## Ag<sub>4</sub>TiTe<sub>4</sub> [I-42m]
PET-OMAD-S+D3(BJ) (machine-learned potential) results
polycrystalline shear modulus in the Voigt-Reuss-Hill approximation: 9.70 GPa
Hill Young's modulus E<sub>H</sub>: 27.49 GPa
elastic constant C<sub>11</sub>: 67.83 GPa
elastic constant C<sub>12</sub>: 46.91 GPa
elastic constant C<sub>13</sub>: 49.91 GPa
elastic constant C<sub>33</sub>: 70.18 GPa